[LDA] polar orthorhombic ZrO2 (space group 29) with a cation-site Ti fraction of 6.25%, (001)-oriented film, ε = -3% (biaxial), one Zr30Ti2O64 special quasirandom structure, monodomain, x1 along the long cell axis, x3 along P referenced to fluorite (remark: not checked against measurements; functionals disagree widely): piezoelectric coefficient e33 = -0.77 C/m²
[rev-vdW-DF2] Mo4/MoS2 monolayer, freestanding, with 1 in 16 top S atoms vacant, best structure from the search, no reaction with the substrate (remark: the same calculation in r2SCAN+rVV10 missed its lab check; each separated part has a vacancy of its own; rests on an intact structure that is metastable against reacting with the surface): binding energy per atom relative to isolated adatoms (positive = bound) = 0.28 eV, dissociation energy for loss of one atom as an isolated adatom = 0.89 eV, energy cost of dividing into two surface-bound clusters with 2 and 2 atoms = 0.31 eV
[RPBE] Rh, He interstitial defect (He_i), in the most stable geometry along its diffusion pathway (remark: the same calculation in PBEsol missed its lab check): relaxation volume ΔV_rel = 8.3 Å3
[RPBE-D3//r2SCAN+rVV10] CF3/α-Al2O3(0001) (clean surface), associative (non-dissociative) adsorption at 0.73 nm⁻² (remark: not checked against measurements): E_ads (negative for stable adsorption) = -0.22 eV
[B3LYP-D4/C-PCM with no outer waters] [NiF4(H2O)2]²⁻ anion in water, distorted octahedral, triplet (remark: a species may have a lower form): largest harmonic wavenumber = 3808 cm^-1
[r2SCAN] low-density non-crystalline InGaZnO4 (mass density 4.75 g/cm³), O atom (bonded to 1 In, 1 Ga and 1 Zn; 2.98 Å from the defect) at interstitial H (charge -1; as H on metal; nearest metals Ga at 1.6 Å, Zn at 2.1 Å, Ga at 3.2 Å, Zn at 3.4 Å and In at 3.7 Å) (remark: such values missed their lab check; a learned potential made the glass; usually not the lowest form at this charge): ¹⁷O NMR quadrupolar coupling parameter C_Q = 3.71 MHz, EFG asymmetry parameter η = 0.76
[r2SCAN+rVV10] clean W(110) surface, reaction TaCl5 → TaCl4* + Cl* at a full inhibitor layer of (dimethylamino)trimethylsilane (bound by SiMe3(NMe2) → SiC5H14N* + ½ H2; 2.0 per nm²), less one molecule per cell,, 1.48 nm² periodic slab model: Bader charge of the reacting Ta atom at the transition state = 1.65 e, Bader charge of the reacting Cl atom at the transition state = -0.66 e
[r2SCAN] RuSi in Pm-3m, F on Ru's site: defect relaxation volume (216-site supercell) = 0.1 Å3, distance from the point-defect atom to the closest silicon atom = 1.78 Å, off-center displacement of the F defect atom = 0.63 Å, Q_Bader(F), defect atom = -0.95 e
[r2SCAN+rVV10] Mo(110), with half a layer of O in threefold hollows (2×1), surface Mo atom (bonded to O and 10 Mo, and to S of the adsorbate; 1.1 Å below the adsorbate-free surface's top heavy atom) beside intact adsorbed MeSH, coverage 0.89 per nm² (remark: at best metastable, as a reacted form is lower): molybdenum–oxygen bond length = 2.11 Å, shortest Mo–Mo bond = 2.60 Å, maximum bond distance r_max(Mo–Mo) = 3.24 Å, Mo–S(ads) bond length = 2.58 Å
[rev-vdW-DF2 on r2SCAN+rVV10 geometries] one Li adatom on freestanding intact graphene with the in-plane lattice expanded by 4% biaxially (remark: not checked against measurements): permeation barrier across the sheet, referenced to the landing site = 5.80 eV
[r2SCAN+rVV10] Zn:Hf0.5Zr0.5O2 in the antipolar Pbca phase, 3.12 cation% Zn, with compensating V_O on 1.56% of O sites, fully relaxed, single Zr16Hf15ZnO63 SQS: effective coordination number of O = 3.4, mean bond length of oxygen atoms = 2.136 Å
[r2SCAN+rVV10] a-SiO2 with OH:Si = 1:6 (Si36O75H6 cell), one Xe atom, most stable site in a single supercell, center 3.43 Å from the nearest unperturbed host atom, shortest guest–host distance d(Xe–O) = 3.50 Å (remark: not checked against measurements; the glass is a bond-switching model): solution energy (relative to the free gas, negative if bound) = -0.43 eV, ZPE term in the dissolution energy = 0.01 eV
[PBE0-D3(BJ) on r2SCAN+rVV10 geometries] amorphous SiN:H containing 20 at.% hydrogen (modeled as Si44N62H26), one triplet O2 molecule, most stable site in a single supercell, center 2.2 Å from the nearest unperturbed host atom, shortest guest–host distance d(O–H) = 2.39 Å (remark: not checked against measurements; the glass is a bond-switching model; the search can miss sites where the gas takes an electron or reacts): solution energy (relative to the free gas, negative if bound) = 0.07 eV
[ωB97M-V//ωB97X-D3(BJ)] gas-phase dissociative electron attachment e⁻ + B(vinyl)3 → B(vinyl)2 + C2H3⁻ (remark: not checked against measurements): minimum energy thermochemically required for the reaction at 0 K = 3.90 eV
[transition-state theory on rev-vdW-DF2//r2SCAN+rVV10 (no better than guessing on published processes)] clean TiN(100) vs. a-SiO2 with 4.1 OH/nm², initial uptake of MoOCl4 after the inhibitor acetylacetone (enol) (100 Pa; a full layer wherever it stays), precursor gas at 10 Pa (remark: this method missed its lab check on sticking probabilities; first steps on ideal surfaces, not a film's selectivity; one patch of a glass that a learned potential made; the slab has a lower form; this approach missed its lab check on selectivity; uptake on TiN(100) may be too high): log10 of the uptake rate on TiN(100) over that on SiO2 at 250 °C = 2.3
[binary-encounter-Bethe (BEB) theory on Hartree-Fock orbitals with an ωB97M-V threshold] gaseous TeMe, name: methyltellurium (remark: not checked against measurements): Maxwell-averaged electron ionisation rate coefficient ⟨σv⟩ at T_e = 2 eV = 7.1e-16 m³/s, Maxwell-averaged electron ionisation rate coefficient ⟨σv⟩ at T_e = 3 eV = 4.1e-15 m³/s, Maxwell-averaged electron ionisation rate coefficient ⟨σv⟩ at T_e = 5 eV = 2e-14 m³/s, Maxwell-averaged electron ionisation rate coefficient ⟨σv⟩ at T_e = 10 eV = 7.9e-14 m³/s
[DD-RSH-CAM] HfZrO4 in P21, C-on-O substitution (C_O), ordered alloy, 2a site coordinated by 2 Zr, 2 Hf and 4 O at an average distance of 2.38 Å (remark: this charge state isn't settled): shortest C–O bond length, q = +6 = 1.35 Å, off-center displacement of C (charge state +6) = 1.90 Å, shortest C–O bond length, q = +4 = 1.40 Å, off-center displacement of C (charge state +4) = 1.44 Å, shortest C–O bond length, q = +3 = 1.38 Å, off-center displacement of C (charge state +3) = 1.56 Å
[ωB97M-V//r2SCAN+rVV10] β-Si3N4(0001) with 6.0 F and 6.0 NH per nm², etch step (*N)SiF3 + *Si-F → *N-*Si + SiF4(g), where the two that stay were already bonded before the step (SiF4 leaving, with a neighbour's F; once the site has reacted with 2 HF), 1.50 nm² cell (remark: r2SCAN+rVV10 missed its lab check on desorption; the product is barely a minimum): ΔE_des of the gaseous product = 0.50 eV
[r2SCAN+rVV10] Si36N22C28H54 model of a-SiCN:H at 39 at% H, reaction Si-N + H2 → Si-H + H-N of one molecule with one Si-N bond, one bond picked for low E_TS, r = 1.75 Å, attacked Si coordination: 2 N + 2 C, leaving N coordination: 1 H + 2 Si at 108°/115° to the bond (remark: the glass is a bond-switching model; the attacked bond doesn't fully break): change in zero-point energy on reaction (from the free molecule and the empty glass) = 0.32 eV
[PBEsol] AuTe2I in Pmma, r2SCAN structure, axes b < c < a (remark: without dispersion, so weakly bound layers or chains may lie too far apart; its Fermi surface is small, so slight doping could change this greatly): Sharvin conductance per unit area through the (111) plane = 0.0519 ×10¹⁵ S/m²
[PBEsol on r2SCAN geometries] extra zinc atom in phosphosilicate glass with a 1:8 P-to-Si ratio, Fermi level at the middle of the band gap (remark: not checked against measurements; the glass is a bond-switching model; no lower charge was tried): most stable charge state = 0.00 e
[r2SCAN] amorphous phase of In-Ga-Zn-O with 2:1:3 cation stoichiometry, Zn atom (bonded to 4 O; 3.55 Å from the defect) at an O vacancy (charge +2; the missing O was bonded to 2 In and 1 Zn; nearest metals Zn at 2.1 Å, In at 2.2 Å, In at 2.3 Å, In at 3.3 Å and Zn at 3.5 Å) (remark: not checked against measurements; a learned potential made the glass; without the cell's charged background, about 0.2 eV higher per unit of positive charge; with the core hole its sign may differ): initial-state zinc 1s core-electron binding energy minus its mean value in the film without defects = 0.43 eV, initial-state Zn 1s core-level shift (CLS) from the same atom's binding energy in the pristine structure = 0.16 eV
[ωB97X-D3(BJ)] gaseous TaF3Cl2⁻, doublet, anion of: dichlorotrifluorotantalum: zero point energy (ZPE) = 0.210 eV, lowest harmonic wavenumber ν̃_min = 45 cm^-1, largest harmonic wavenumber = 635 cm^-1
[ωB97M-V//ωB97X-D3(BJ)] NiBr⁺ + Cl + 2e⁻ channel in electron ionization of gaseous NiClBr (remark: not checked against measurements; a ground state's spin is unsure): minimum energy thermochemically required for the reaction at 0 K = 12.66 eV